First-principles data

formula; space group; system; theory; result
CaVAs2O8; C2/m; (100) face, 8.0 Å slab; EV93; largest spin moment on one atom 0.264 μB
Fe2AgS3; Cmce; Bi_S (4-fold site), substitution level 1/12; BEEF-vdW; "density of states within about 0.4 eV of the Fermi level 0.795 states/eV per atom; spin polarisation near the Fermi level -15.99 %; net spin moment of the cell 26.1 μB; largest spin moment on one atom 3.143 μB"
CoCu4Al5; C2/m; -; SevenNet-0 (machine-learned potential); lowest optical phonon at the zone centre (negative if imaginary) 71.92 cm⁻¹
Cu2ZnAlTe4; I-42m; Cl_Te, substitution level 1/16; r²SCAN+D3(BJ)-ATM; density of states within about 0.4 eV of the Fermi level 0.386 states/eV per atom
MnCo4Ge6; I-42m; -; GGA-PBEsol; magnetic moment 0.41 μB/atom
BaMg2AgGe; I4mm; Ge_Ag (q = 0), relative to the pure elements, supercell of 25 atoms; MACE-MPA-0 (machine-learned potential); formation energy -0.49 eV
Ta2PtPd4; C2/m; (100) face, 8.9 Å slab; HSE; density of states within about 0.2 eV of the Fermi level 0.462 states/eV per atom
PtNi2Cu3Al6; P4mm; neutral Ni-on-Cu antisite (next to 8 Al, 5 Cu and 1 Ni), 48-atom cell, from the pure elements; r²SCAN; formation energy -1.09 eV